DFT results

crystal; symmetry; system; theory; remark; result
YSi2; P6/mmm; +2.4% uniaxial strain along [1-100]; PBEsol; -; "density of electronic states g(E) within roughly 0.2 eV on either side of the Fermi level 0.535 states/eV per atom; average Fermi velocity 6.992 10⁵ m/s; uniaxial tensile stress (negative in compression) -1.588 GPa"
LiTaIrAl; #216; +4.5% biaxial strain in the (001) plane, other dimensions held; r²SCANh; -; calculated smallest direct gap 1.921 eV
InAlGa2As4; Cm; -; HISS; doubtful: it includes the strain energy of another functional's geometry; energy of mixing ΔE_mix (reference states: InAl3As4 and InGa3As4, both in space group Cm) 1.152 meV per atom
MnFe2Ge3; #65; -; PET-OMat-S (machine-learned potential); -; cell volume per atom 15 Å3/atom
LaAgOSe; #129; +2% uniaxial strain along [001]; PBEsol+D3; without LO-TO splitting; highest optical phonon frequency at Γ 452 1/cm
InAl2Bi3; #44; on the lattice of InAl2Sb3; HSE06; -; calculated energy gap 0.3 eV
TaCo2Al; #225; -0.75% biaxial strain in the (001) plane; SevenNet-0 (machine-learned potential); without LO-TO splitting; highest optical phonon frequency at Γ 230 1/cm
Sc3BiSeTe5; #8; +2% biaxial strain in the (100) plane; vdW-DF2; -; "ΔE vs. the undeformed cell 5.557 meV per atom; average of the two in-plane principal stresses (tension taken as positive) 1.319 GPa"
Zr2TaNb5O12; P1; -; r²SCAN+D3(BJ)-ATM; -; reciprocal of the direction-averaged inverse hole effective mass 2.646 m0
In4SSe5; C2/m; -; r²SCAN; -; cell volume per atom 26 Å3/atom
Li2CdTi6C3; #8; -; GAM; -; "density of electronic states g(E) within roughly 0.4 eV on either side of the Fermi level 0.711 states/eV per atom; DOS spin polarization near EF -0.95 %; maximum atom-resolved spin moment 0.043 μB; energy of mixing ΔE_mix (reference states: LiTi2C and CdTi2C, both in space group R3m) -17.75 meV per atom"
Sn2GeSi9; #156; -; rev-vdW-DF2; -; cell volume per atom 23 Å3/atom
Ta4Nb2Mo5W; #139; -; PET-OMat-S (machine-learned potential); -; "GH 59.22 GPa; aggregate Young's modulus Y (VRH) 163.1 GPa; maximum zone-centre phonon frequency ω_max of the modelled cell 242.7 1/cm; energy of mixing ΔE_mix (reference states: Ta2NbMo3 and Ta2NbW3, both in space group P4/mmm) 0.699 meV per atom; Hill-averaged Poisson ratio 0.377; polycrystalline longitudinal sound velocity 4.826 km/s"
TiPdGe; P-62m; -; rev-vdW-DF2; -; density of electronic states g(E) within roughly 0.2 eV on either side of the Fermi level 0.537 states/eV per atom
TiIn6; #225; -; MACE-MPA-0 (machine-learned potential); -; "polycrystalline longitudinal sound velocity 3.239 km/s; transverse acoustic velocity vT in polycrystalline form 1.667 km/s; θD^el 191.5 K"
In2Ga2PSb3; P3m1; -; PBEsol; -; cell volume per atom 29 Å3/atom
MgSb2O6; #162; -; r²SCAN+D3(BJ)-ATM; -; electron band mass 0.33 m0
Zn2Mg2SeTe3; #160; -; r²SCAN+D3(BJ); -; calculated smallest direct gap 2.082 eV
CaMgSb; #139; -; LDA; -; density of electronic states g(E) within roughly 0.2 eV on either side of the Fermi level 0.252 states/eV per atom
CdAlBiS; #160; on the lattice of CdAlSbS; B1WC; -; calculated smallest direct gap 0.322 eV
Ca2PdZn3; R-3m; -; r²SCAN; -; ρλ figure of merit for c-axis transport 11.67 10⁻¹⁶ Ω m²
InGaS2; #31; -1.6% uniaxial strain along [010]; LDA; -; calculated smallest direct gap 1.800 eV
TiHfAu; #129; -; HSE06; -; calculated energy gap 0.0 eV
TiWGe; #129; -; HSE06; -; calculated energy gap 0.0 eV